We ran DFT-PBEsol on TiTaNbRu₃ (space group P4mm) and found that its heat of formation is -0.42 eV/atom.

When AgGaSe2 (space group P42/m) is calculated with r2SCAN+D3(BJ)+SOC, the heat of formation is -0.40 eV/atom. Experimentally, AgGaSe2 (I-42d) has a formation enthalpy of -239.4 kJ/mol (298 K, EMF).